Si(110)–H (one H per top Si atom) modified by 6.4 nm⁻² of added H, recoil ejection of H from the surface, H knocked outward at 0° to the surface normal, no atom higher, 1 H-Si bond to the substrate, 1.25 nm² supercell at 0 K; DFT (r2SCAN) (remark: Bader's method divides the host's own bonds unreliably); mean Bader charge ⟨q_Si⟩ of its bonding partners before the recoil 1.92 e